First-principles data

Compound  Space group  Theory  Remark  Formation energy referenced to the F-43m phases of ZrMnZn$_{4}$ and ZrMnCu$_{4}$ [meV per atom]
rhombohedral ZrMnZnCu$_{3}$  No. 160  HSEsol  doubtful: it includes the strain energy of another functional's geometry  -53.19